Simulation summary

C at the Σ5 (001) twist grain boundary in bcc W, one solute atom per 1.00 nm²
functional: DFT (r2SCAN)
remark: this method missed its lab check
segregation energy from an interstitial site in bulk W (negative if bound) (most stable site): -3.87 eV